Calculated properties

Task: estimate the DFT-PBE result for cubic PbCaFeTaO$_{6}$ (F$\bar{4}$3m) (at 6 GPa) (remark: doubtful).
Answer: lattice constant a 7.740 Å, density 8.310 g/cm³, mean distance to the nearest neighbour 2.071 Å, shortest distance from O to its first shell of neighbours 1.894 Å, longest distance from O to its first shell of neighbours 1.975 Å and change in volume -3.030 %